crystal	case	method	remark	energy of the final state relative to the initial state [eV]
a regular As-As bond near the interface of Al2O3 on As-terminated GaAs(001)	1.5 Å into the GaAs from interface 2, the lower As-terminated (001) face of GaAs against Al2O3, total charge 0, reaction: among the atoms of As-As + H2, a step that breaks As-As, As-H, As-H, O-Al and Al-H and forms As-H, As-H and As-H	HISS	one path at one site in one model; an end point may not be fully relaxed; not checked against measurements	-0.31
near-interface Si dangling bond with three Si back-bonds at HfSiO₄/Si(001)	0.5 Å into the Si from interface 2, the lower (001) face of Si against HfSiO4, total charge 0, reaction: Si• + HCl → Si-Cl + H	r²SCAN+rVV10	one path at one site in one model; the released atom ends up bonded, not free; not checked against measurements	-1.30
regular Hf-O bond near the interface of HfO₂ on Ge(001)	1.8 Å into the amorphous HfO2 from interface 1, the upper (001) face of Ge against HfO2, total charge 0, reaction: among the atoms of Hf-O + HF, a step that breaks O-Hf, O-Hf, O-Hf, O-Hf, Hf-O and O-H and forms O-Hf and O-H	r²SCAN+rVV10	one path at one site in one model; not checked against measurements	-0.54
•Si≡Si3 defect near the SiO₂/Si(001) interface in model 3	0.8 Å into the Si from interface 2, total charge 0, reaction: Si• + H2O → Si-OH + H	LC-ωPBE	one path at one site in one model; the bonds that change differ from those named; the released atom ends up bonded, not free; the reactants have a lower arrangement; the products have a lower arrangement; not checked against measurements	-0.04
a Ga dangling bond (backed by three N) near the interface of SiO2 on the polar faces of GaN	0.7 Å into the GaN from interface 1, the Ga face, (0001), of GaN against SiO2, total charge 0, reaction: Ga• + HCl → Ga-Cl + H	LC-ωPBE	one path at one site in one model; the released atom ends up bonded, not free; an end point may not be fully relaxed; the path dips below its start; not checked against measurements	0.49
regular Si-Si bond near the SiO₂/Si₀.₇₅Ge₀.₂₅(001) interface with Si₀.₇₅Ge₀.₂₅ strained to Si	1.5 Å into the Si0.75Ge0.25 from interface 1, total charge 0, reaction: Si-Si + H2O → Si-OH + H-Si	r²SCAN+rVV10	one path at one site in one model; not checked against measurements	-0.04
N vacancy in the near-interface region of Si₃N₄ on polar-face Al₀.₂₅Ga₀.₇₅N	0.8 Å into the Al0.25Ga0.75N from interface 2, the N face, (000-1), of Al0.25Ga0.75N against Si3N4, total charge +1, reaction: the N vacancy + H2 → 2 H on its cations	DFT-r2SCAN	one path at one site in one model; the start was held apart, and is no minimum; the H2 is bound to the site; the path dips below its end; not checked against measurements	-1.29
near-interface O vacancy in HfO₂/SiO₂/strained Si₀.₇₅Ge₀.₂₅(001) (in-plane lattice constant of Si)	2.6 Å into the amorphous SiO2 from interface 1, the upper (001) face of Si0.75Ge0.25 against SiO2, total charge 0, reaction: among the atoms of Si-Si + HF, a step that breaks F-H and forms Hf-O, O-Hf, Si-H and Si-F	HISS	one path at one site in one model; the reactants have a lower arrangement; not checked against measurements	-4.07
dangling bond of N3≡Ga• type near the SiO₂ interface with both polar faces of Al₀.₂₅Ga₀.₇₅N	0.6 Å into the Al0.25Ga0.75N from interface 1, the metal face, (0001), of Al0.25Ga0.75N against SiO2, total charge 0, reaction: among the atoms of Ga-Cl + H2O, a step that breaks Al-Cl and forms Al-O	r²SCAN+rVV10	one path at one site in one model; may include a change elsewhere in the stack; the reactants have a lower arrangement; not checked against measurements	-1.48
unsaturated Ga bond with As_2O back-bonds near the interface of Al₂O₃ on cation-terminated In₀.₅Ga₀.₅As(001)	0.5 Å into the In0.5Ga0.5As from interface 1, the upper cation-terminated (001) face of In0.5Ga0.5As against Al2O3, total charge 0, reaction: among the atoms of Ga• + HCl, a step that breaks As-In, In-O, O-Al and Cl-H and forms In-O, In-Cl, Ga-H and Al-O	LC-ωPBE	one path at one site in one model; the reactants have a lower arrangement; not checked against measurements	-0.99
Ge dangling bond with mixed back-bonding (two Si, one Ge) near SiO₂-covered relaxed Si₀.₅Ge₀.₅(001)	0.5 Å into the Si0.5Ge0.5 from interface 2, total charge 0, reaction: Ge• + HCl → Ge-Cl + H	DFT-r2SCAN	one path at one site in one model; the released atom ends up bonded, not free; not checked against measurements	-0.69
regular near-interface C-C bond in SiO₂/polar-face 4H-SiC (model 4)	1.1 Å into the 4H-SiC from interface 1, the Si face, (0001), of 4H-SiC against SiO2, total charge +1, reaction: among the atoms of C-H-C, a step that breaks C-H and forms C-C and O-H	DFT-HSE06	one path at one site in one model; the products have a lower arrangement; not checked against measurements	0.13
regular Si-N bond adjacent to the Si₃N₄/Si(001) interface	1.8 Å into the amorphous Si3N4 from interface 1, total charge 0, reaction: among the atoms of Si-N + H2, a step that breaks H-H and forms Si-H, Si-H and N-H	DFT-r2SCAN	one path at one site in one model; not checked against measurements	1.09